Computed values

r2SCAN gives YSc3Cu4 [P4/mmm] (in the unit cell of YSc3Pd4) a density of states N(E) averaged over approximately EF ± 0.2 eV of 0.618 states/eV per atom.
WC gives L12 TiPd3 (ε_[111] = -1.5%, uniaxial) (remark: doubtful: the average over energy may be far from the value at the Fermi level itself, and can even change the other way) a density of states N(E) averaged over approximately EF ± 0.2 eV of 0.578 states/eV per atom and an average Fermi velocity of 2.047 10⁵ m/s.
optB88-vdW gives HfSeTe [P3m1] (under 3 GPa) a density of states N(E) averaged over approximately EF ± 0.2 eV of 0.187 states/eV per atom and an average Fermi velocity of 3.525 10⁵ m/s.
r2SCAN predicts that Hf2Cr3Pt [R-3m] has a density of states N(E) averaged over approximately EF ± 0.2 eV of 1.115 states/eV per atom.
OFR2 gives TaW3Mo4 [Pmmm] (-1.5% isotropic strain within the (100) plane) a density of states N(E) averaged over approximately EF ± 0.2 eV of 0.498 states/eV per atom.
PBEsol predicts that MgNb2Ni3 [P4/mmm] has a density of states N(E) averaged over approximately EF ± 0.2 eV of 0.697 states/eV per atom.
HSE06 gives Pd3B [P6322] a density of states N(E) averaged over approximately EF ± 0.2 eV of 0.284 states/eV per atom.
r2SCAN gives La4Co2Zn2BC [I4/mmm] a density of states N(E) averaged over approximately EF ± 0.2 eV of 0.577 states/eV per atom.